## the reaction Ni(CH2CHCH2)(Cp)* → Ni(CH2CHCH)(Cp)* + H* on Ni/Si-terminated NiSi(111) precovered with 1.9 (Cp) per nm², 1.54 nm² cell
rev-vdW-DF2 results
C-H distance in the transition state (breaking bond): 1.57 Å
magnitude of the transition state's imaginary frequency (rigid slab): 738 cm-1
net Bader charge on the adsorbate in the transition state: -1.07 e
zero-point correction to the forward barrier: -0.15 eV

## a single Ag adatom on 4H-SiC(0001), with one H on each top Si atom
r2SCAN+rVV10 results
distance to the nearest H atom (at its lowest site): 2.26 Å
height above the clean surface's outermost atom (at its lowest site): 1.44 Å
Bader charge (at its lowest site): 0.00 e
magnitude of its Hirshfeld spin moment (at its lowest site): 0.75 μB

## hydroxylated (1̄11) surface of monoclinic HfO₂, with 2.3 terminal and 2.3 bridging OH per nm², one impact of a neutral 50 eV Ar atom, incident along the normal, aimed at a point 0.1 Å from the highest Hf atom, on a line that passes 1.78 Å from O 0.7 Å below the top and 0.10 Å from Hf 1.7 Å below the top, slab at 0 K
r2SCAN molecular dynamics results
remark: not checked against measurements; the pseudopotentials make the closest collision's repulsion too high; the total energy wasn't well conserved; one trajectory, not a mean
kinetic energy of the reflected Ar: 21.24 eV
share of its energy that the reflected Ar keeps: 42.5 %

## CH₃O(a) → HCHO(a) + H(a) on the Al-terminated (100) face of NiAl
harmonic transition-state theory on r2SCAN+rVV10//rev-vdW-DF2 results
remark: the same calculation in rev-vdW-DF2 missed its lab check on barriers
log10 of the forward rate constant in s⁻¹ (200 °C): -0.8
log10 of the forward rate constant in s⁻¹ (300 °C): 1.5
log10 of the forward rate constant in s⁻¹ (400 °C): 3.1
log10 of the backward rate constant in s⁻¹ (300 °C, per site at unit coverages): 0.1

## a shorted capacitor of polar (Pca21) HfO2 (111) between Ru(0001) electrodes, 6 cation planes thick, hcp Ru strained to fit the film, abrupt single-domain model, polarization counted from cubic fluorite, with 1/2 O added and 1/2 H added for each outermost cation at its top interface, polarized away from the top interface, at the interface that the polarization points away from
r2SCAN+rVV10 results
remark: not checked against measurements
greatest height of the film's O beyond its outermost cations: 2.14 Å

## amorphous InGaZnO_x (In/Ga/Zn molar ratio 1/1/4), Zn atom (bonded to 4 O; 4.00 Å from the defect) at an O vacancy with one H 2.1 Å away (charge -1; as H on metal; the missing O was bonded to 1 Ga and 2 Zn; the metals nearest to the vacant site are Ga at 1.5 Å, Zn at 1.6 Å, Zn at 1.9 Å, Ga at 3.3 Å and Zn at 3.4 Å)
r²SCAN results
remark: such values missed their lab check; a learned potential made the glass; it may ionize in a larger cell; metals trap two of the electrons, and in HSE06 such forms are almost never as stable as charge +1
quadrupole coupling C_Q of ⁶⁷Zn: 13.6 MHz
field-gradient asymmetry η: 0.74

## zirconium(III) nitride (ZrN) [No. 225], Os dissolved, chemical potentials bounded by the elemental phases or spontaneous vacancy formation, competing compounds not considered
PBEsol on r2SCAN geometries results
remark: the same calculation in r2SCAN missed its lab check; this route is in doubt
equilibrium activation energy of diffusion by Zr vacancies, from its most stable site (Zr-rich): 6.50 eV
equilibrium activation energy of diffusion by Zr vacancies, from its most stable site (N-rich): 2.86 eV

## an O vacancy with added 2 H near the interface of SiO2 on Si(001) (model 2), 0.8 Å into the Si from interface 1
HSE06 results
remark: one site in one model; not checked against measurements
passivation reaction energy (negative if exothermic) exchanging atoms with H2 molecules (Fermi level at mid-gap of Si): 0.01 eV

## bare Ir(111), band of the symmetric C-H stretch of CH3 bonded to Si (2 modes per cell) at the reacting site after the step SiMe3* → SiMe2* + Me* (earlier: SiMe3(NMe2) dissociates at its bond to NMe2), 1.0 nm² cell
rev-vdW-DF2 results
remark: such values missed their lab check in r2SCAN+rVV10; the product may have lower forms
harmonic wavenumber (intensity-weighted mean): 2896 cm-1

## Si(100)-(2×1), with one NH2 and one H on each dimer, and every NH2 on the same side of the row, etch step (*Si)2(*SiH)Si(NH2) + HF(g) + HF(g) → (*Si)2(*SiH)SiF + HF(g) + NH3(g) (HF replacing NH2, with a second HF as the proton's relay), 1.18 nm² cell
HSE06-D3(BJ)//r2SCAN+rVV10 with a CCSD(T) cluster correction results
remark: not checked against measurements
co-adsorption energy of both molecules before reaction (negative if bound): -1.43 eV
reaction energy (from the separated reactants to the separated products): -0.79 eV
reaction energy (from the separated reactants to the adsorbed products, before desorption): -1.32 eV
desorption energy of both gaseous products: 0.54 eV

## TiAl [P4/mmm], L10 structure, in tension along [100], other stresses relaxed
r²SCAN results
remark: not checked against measurements; run without spin, though a magnetic state lies lower at the highest stress; in r2SCAN an instability sets in before the peak; the crystal gives way abruptly
engineering tensile strain at the peak stress: 17.5 %

## amorphous InGaZnO_x (In/Ga/Zn molar ratio 3/1/2), O atom (bonded to 1 In and 3 Zn; 2.67 Å from the defect) at an O vacancy (charge +2; the missing O was bonded to 2 In and 1 Zn; nearest metals Zn at 2.2 Å, In at 2.3 Å, In at 2.4 Å, Zn at 2.7 Å and In at 3.0 Å)
r²SCAN results
remark: not checked against measurements; a learned potential made the glass; includes a lasting rearrangement of the glass; without the cell's charged background, about 0.2 eV higher per unit of positive charge; with the core hole its sign may differ
initial-state O 1s binding-energy shift (relative to its element's mean in the defect-free film): 0.23 eV
initial-state O 1s binding-energy shift (relative to the same atom without the defect): 0.32 eV

## diffusion of the pair of substitutional Al and a vacancy on Ti sites along the Σ5 (001) twist grain boundary in rock-salt TiN
RPBE results
remark: not checked against measurements
migration barrier (along [310]): 1.95 eV
migration barrier (along [-130]): 1.95 eV
migration barrier in the easiest direction minus the bulk's: -1.53 eV
migration barrier in the easiest direction minus the bulk's, plus the segregation energy: -2.67 eV

## alpha-quartz silicon(IV) oxide, F incorporated on the O sublattice next to C incorporated on the O sublattice, overall spin moment 0 μB when the defect charge is +1, 1 μB when it is 0
HISS results
remark: such values missed their lab check
relaxation energy (charge +1, from the geometry of charge 0): 1.21 eV
Huang Rhys factor (charge +1, from the geometry of charge 0): 26
effective phonon energy (charge +1, along the +1/0 configuration coordinate): 37 meV
relaxation energy (charge 0, from the geometry of charge +1): 1.35 eV
Huang Rhys factor (charge 0, from the geometry of charge +1): 27
effective phonon energy (charge 0, along the +1/0 configuration coordinate): 42 meV

## gas-phase dissociative ionization e⁻ + GaMe2(hmds) → GaMe2⁺ + hmds + 2 e⁻, hmds: bis(trimethylsilyl)amido
r2SCAN-D4//ωB97X-D3(BJ) results
remark: not checked against measurements
thermochemical threshold energy at 0 K: 9.90 eV

## N_O point defect close to the interface of amorphous HfO₂ on amorphous In₃GaZn₂O₈, interface 1, depth 6.4 Å into a-In₃GaZn₂O₈, CN(Ga) = 1, CN(In) = 2, CN(Zn) = 1
HSE06 results
remark: one site in one model; includes a wider rearrangement of the stack; this method missed its lab check
effective correlation energy U (charge +2): 1.27 eV
effective correlation energy U (charge +1): -0.95 eV
effective correlation energy U (charge 0): 0.27 eV

## Au at the Σ5 symmetric tilt grain boundary with [001] tilt axis and (210) GB plane in bcc Mo, solute on the Mo site 0.3 Å away from the interface plane, boundary area of 0.89 nm² per solute atom
r²SCAN results
remark: this method missed its lab check
segregation energy from a substitutional site in bulk Mo (negative if bound): -0.89 eV

## Cu₂O(111) (clean surface), O atom (in C11H19O2; bonded to C, and to Cu of the surface; one of 2 alike) of reacted 2,2,6,6-tetramethyl-3,5-heptanedione (enol) (split into C11H19O2 (on Cu) and H (on O)), at a coverage of 0.81/nm²
r2SCAN ΔSCF on r2SCAN+rVV10 geometries results
remark: not checked against measurements; another termination may be more stable; the surface is metastable, as it has a lower form; includes a rearrangement of the slab; other products may be lower
initial-state part of the O 1s shift (relative to O bonded to C in gaseous Hthd): 1.64 eV

## reaction of BCl₂CH₃ with HCl to form BCl₃ and CH₄ in the gas phase
transition-state theory with Eckart tunneling on PW6B95-D3(BJ)//ωB97X-D3(BJ) results
remark: the same calculation in ωB97M-V missed its lab check on rates
log10 of the rate constant in cm³ molecule⁻¹ s⁻¹ (100 °C, high-pressure limit): -31.3
log10 of the rate constant in cm³ molecule⁻¹ s⁻¹ (200 °C, high-pressure limit): -27.6
log10 of the rate constant in cm³ molecule⁻¹ s⁻¹ (300 °C, high-pressure limit): -25.0
log10 of the rate constant in cm³ molecule⁻¹ s⁻¹ (400 °C, high-pressure limit): -23.2

## amorphous InGaZnO_x (In/Ga/Zn molar ratio 1/3/2), Ga atom (bonded to 4 O; 2.98 Å from the defect) at interstitial H (charge +1; as a hydroxyl; nearest metals Zn at 2.3 Å, Ga at 2.3 Å, Zn at 2.8 Å, Ga at 2.9 Å and Ga at 3.0 Å)
LAK on r2SCAN geometries results
remark: such values missed their lab check; a learned potential made the glass; includes a lasting rearrangement of the glass
quadrupole coupling C_Q of ⁷¹Ga: 13.8 MHz

## amorphous In-Ga-O with In:Ga = 1:5, O atom (bonded to 1 In and 2 Ga; 3.46 Å from the defect) at interstitial H (charge -1; as H on metal; nearest metals Ga at 1.6 Å, Ga at 2.9 Å, In at 3.4 Å, In at 3.4 Å and Ga at 3.5 Å)
LAK on r2SCAN geometries results
remark: such values missed their lab check; a learned potential made the glass; usually not the lowest form at this charge
quadrupole coupling C_Q of ¹⁷O: 5.00 MHz

## α-AlF₃(011̄2) at its sixfold-coordinated site, reaction Al(NH2)3* → Al vacancy + Al(NH2)3(g) at a top Al atom (originally bonded to 6 F), surface unit cell of 1.92 nm²
HSE06-D3(BJ)//r2SCAN+rVV10 results
remark: not checked against measurements
desorption energy of the etch product: 6.55 eV

## single zinc atom on the (110) face of niobium
transition-state theory on r2SCAN+rVV10 results
remark: this method missed its lab check on barriers
rate per path of hopping in the easiest direction (25 °C): 5.4e+09 s⁻¹
rate per path of hopping in the easiest direction (100 °C): 1.6e+10 s⁻¹
rate per path of hopping in the easiest direction (250 °C): 5.8e+10 s⁻¹

## Ru(0001), with a quarter layer of O in hcp hollows (2×2), C atom (bonded to O and 2 C; one of 2 alike) of intact adsorbed 2,2,6,6-tetramethyl-3,5-heptanedione (enol), coverage 0.57 per nm²
PBEsol ΔSCF on r2SCAN+rVV10 geometries results
remark: its lab check passed, but had no case like this
core-level C 1s binding energy (from the Fermi level, calibrated to one measured line): 285.64 eV